optB86b-vdW run on bismuth telluride (Bi2Te3) (C2/m) finished: energy of formation = -0.16 eV per atom [expt.: Bi2Te3 (R-3m): formation enthalpy -77.4 kJ/mol (298 K)]
r²SCAN+U run on CaCr2O6 (C2/m) finished: energy of formation = -2.14 eV per atom
DFT-r2SCAN run on hcp Zn (P63/mmc) finished: energy of formation = 0.00 eV per atom
DFT-r2SCAN run on beta-CoAl finished: energy of formation = -0.54 eV per atom [expt.: formation enthalpy -26.4 kcal/mol (CsCl type)]